Computed values

crystal & system & method & remark & result \\
\hline
gaseous SiCpF3⁻ & doublet, anion of: (cyclopentadienyl)trifluorosilane & ωB97X-D3(BJ) & the ion is at best metastable & q_Hirshfeld(Si) 0.33 e; Hirshfeld charge of the cyclopentadienyl ligand -0.53 e; lowest Hirshfeld partial charge on any F atom -0.30 e; most positive fluorine Hirshfeld atomic charge -0.26 e; unpaired spin population on silicon from Hirshfeld analysis 0.56; Hirshfeld spin population on the Cp ligand 0.30 \\
gaseous SiCpCl⁻ & doublet, rearranged, anion of: chloro(cyclopentadienyl)silicon & ωB97X-D3(BJ) & - & q_Hirshfeld(Si) -0.17 e; q_Hirshfeld(Cl) -0.34 e; unpaired spin population on silicon from Hirshfeld analysis 0.78; unpaired spin population on chlorine from Hirshfeld analysis 0.08 \\
gaseous SiMe2Cl & name: chlorodimethylsilicon & ωB97X-D3(BJ) & - & q_Hirshfeld(Si) 0.29 e; Hirshfeld group charge of each methyl ligand -0.07 e; q_Hirshfeld(Cl) -0.15 e; unpaired spin population on silicon from Hirshfeld analysis 0.72; Hirshfeld spin on each CH₃ ligand 0.1; unpaired spin population on chlorine from Hirshfeld analysis 0.09 \\
gaseous SiMe(NEt2)⁺ & doublet, cation of: (diethylamido)(methyl)silicon & ωB97X-D3(BJ) & - & q_Hirshfeld(Si) 0.59 e; Hirshfeld charge on the CH₃ ligand 0.11 e; NEt2 ligand charge (Hirshfeld) 0.29 e; unpaired spin population on silicon from Hirshfeld analysis 0.73; sum of Hirshfeld atomic spin populations over the methyl ligand 0.17; sum of Hirshfeld atomic spin populations over the diethylamido ligand 0.11 \\
gaseous SiH2(NMe2)2⁺ & doublet, cation of: bis(dimethylamino)silane & ωB97X-D3(BJ) & - & q_Hirshfeld(Si) 0.49 e; Hirshfeld charge q per single-atom H ligand on the central Si -0.04 e; Hirshfeld fragment charge of each dimethylamide ligand 0.29 e; unpaired spin population on silicon from Hirshfeld analysis 0.02; Hirshfeld spin population ρ_spin of each single-atom H substituent on the central Si 0; Hirshfeld (stockholder) spin population of each dimethylamido moiety 0.48 \\
gaseous SiH2Ph⁺ & singlet, cation of: dihydrido(phenyl)silicon & ωB97X-D3(BJ) & - & q_Hirshfeld(Si) 0.69 e; Hirshfeld charge q per single-atom H ligand on the central Si 0.00 e; Hirshfeld charge on the phenyl ligand 0.31 e \\
gaseous SiCl2(NMe3) & name: dichloro(trimethylamine)silicon & ωB97X-D3(BJ) & - & q_Hirshfeld(Si) 0.09 e; Hirshfeld atomic charge of each Cl -0.21 e; Hirshfeld charge on the trimethylamine ligand 0.32 e \\
gaseous SiF3(NHtBu)⁻ & doublet, anion of: (tert-butylamino)trifluorosilane & ωB97X-D3(BJ) & the ion is at best metastable & q_Hirshfeld(Si) 0.19 e; lowest Hirshfeld partial charge on any F atom -0.31 e; most positive fluorine Hirshfeld atomic charge -0.28 e; Hirshfeld charge on the tert-butylamido ligand -0.31 e; unpaired spin population on silicon from Hirshfeld analysis 0.71; minimum F atomic spin population (Hirshfeld) 0.03 \\
gaseous SiH(OMe) & name: hydrido(methoxo)silicon & ωB97X-D3(BJ) & - & q_Hirshfeld(Si) 0.25 e; Hirshfeld (stockholder) charge of the terminal H directly attached to the central Si -0.12 e; Hirshfeld charge on the methoxy ligand -0.13 e \\
gaseous Si(vinyl)4⁺ & doublet, rearranged, cation of: tetravinylsilane & ωB97X-D3(BJ) & - & q_Hirshfeld(Si) 0.51 e; unpaired spin population on silicon from Hirshfeld analysis 0.16 \\
gaseous SiHF2Cl⁺ & doublet, cation of: chlorodifluorosilane & ωB97X-D3(BJ) & - & q_Hirshfeld(Si) 0.73 e; q_Hirshfeld(H) 0.03 e; Hirshfeld atomic charge of each F -0.11 e; q_Hirshfeld(Cl) 0.48 e; unpaired spin population on silicon from Hirshfeld analysis 0.02; unpaired spin population on hydrogen from Hirshfeld analysis 0.00 \\
gaseous SiCpF⁺ & doublet, cation of: (cyclopentadienyl)fluorosilicon & ωB97X-D3(BJ) & - & q_Hirshfeld(Si) 0.58 e; Hirshfeld charge of the cyclopentadienyl ligand 0.56 e; q_Hirshfeld(F) -0.14 e; unpaired spin population on silicon from Hirshfeld analysis 0.63; Hirshfeld spin population on the Cp ligand 0.26; unpaired spin population on fluorine from Hirshfeld analysis 0.11 \\
gaseous SiHMe(OEt) & name: ethoxohydrido(methyl)silicon & ωB97X-D3(BJ) & - & q_Hirshfeld(Si) 0.29 e; Hirshfeld (stockholder) charge of the terminal H directly attached to the central Si -0.09 e; Hirshfeld charge on the CH₃ ligand -0.06 e; Hirshfeld group charge q(OEt) -0.14 e; unpaired spin population on silicon from Hirshfeld analysis 0.74; spin population (Hirshfeld) of the terminal hydrogen attached to the central silicon 0.07 \\
gaseous SiMe3(acac)⁻ & doublet, anion of: (acetylacetonato)trimethylsilane & ωB97X-D3(BJ) & - & q_Hirshfeld(Si) 0.40 e; lowest net Hirshfeld charge of an individual CH₃ ligand -0.27 e; maximum Hirshfeld charge on a single methyl ligand -0.20 e; net charge on the acac moiety from Hirshfeld population analysis -0.73 e; unpaired spin population on silicon from Hirshfeld analysis 0.02; Hirshfeld spin on each CH₃ ligand 0 \\
gaseous SiMe(NH2) & name: amido(methyl)silicon & ωB97X-D3(BJ) & - & q_Hirshfeld(Si) 0.18 e; Hirshfeld charge on the CH₃ ligand -0.12 e; Hirshfeld group charge q(NH2) of the amido ligand -0.06 e \\
gaseous Si(allyl)Cl3 & name: (allyl)trichlorosilane & ωB97X-D3(BJ) & - & q_Hirshfeld(Si) 0.36 e; stockholder (Hirshfeld) charge of the coordinated allyl -0.06 e; Hirshfeld atomic charge of each Cl -0.10 e \\